Simulation summary

According to r²SCAN, an H atom (of a hydroxyl; nearest O at 0.985 and 1.76 Å; its O has In at 2.06 Å (which has 6 O), In at 2.17 Å (6 O)) at interstitial H (charge -1; as a hydroxyl; nearest metals In at 2.5 Å, In at 2.6 Å, In at 2.6 Å, Ga at 2.9 Å and In at 3.0 Å) in amorphous In-Ga-Zn oxide (In:Ga:Zn = 1:2:1) (remark: such values missed their lab check, which had only other elements; a learned potential made the glass; it may ionize in a larger cell; metals trap two of the electrons, and in HSE06 such forms are almost never as stable as charge +1; includes a lasting rearrangement of the glass) has a quadrupole coupling C_Q of ²H of 0.229 MHz and a field-gradient asymmetry η of 0.10.

According to RPBE//r2SCAN+rVV10, the reaction Mg(N2H4)2* + 2 Cl* → Mg vacancy + MgCl2(N2H4)2(g) at a top Mg atom (originally bonded to 5 Cl) on (10-14) MgCl2 surface (1.56 nm² cell) (remark: not checked against measurements) has a desorption energy of the etch product of 1.41 eV.

At the ωB97X-D3(BJ) level, gaseous SnF3Cl⁻ (doublet, anion of: chlorotrifluorotin) shows a Hirshfeld charge on the Sn atom of 0.46 e, a least positive Hirshfeld charge on one F atom of -0.38 e, a most positive Hirshfeld charge on one F atom of -0.35 e, a Hirshfeld charge on the Cl atom of -0.38 e, a Hirshfeld spin population on the Sn atom of 0.53 and a lowest Hirshfeld spin population on one F atom of 0.04.

According to one-shot HSE06 on r2SCAN+rVV10 orbitals and geometries, a vacuum-separated Hf0.5Zr0.5O2 (100) slab containing 5 cation planes and constructed from the tetragonal structure (space group P42/nmc) (indexed on a 3.6 × 3.6 × 5.2 Å cell, Hf and Zr in alternate planes, bare) (remark: this method missed its lab check; the k-mesh can miss a band edge) has an ionisation energy (from the bulk band edge, mean of both faces) of 6.91 eV.